DFT results

Cs2Al2N2S (space group #12) by DFT (PBEsol) (remark: without LO-TO splitting) -> highest-frequency Γ mode without LO–TO splitting 690 cm^-1